compound  system  theory  remark  impurity segregation energy at the most favourable site with respect to a substitutional lattice site in bulk NiAl (negative = exothermic) [eV]
Ni-site Mo at the [1-10] symmetric tilt Σ3 (112) grain boundary in CsCl-type NiAl  Γ = 1/0.80 atoms/nm²  r²SCAN  not checked against measurements  -0.44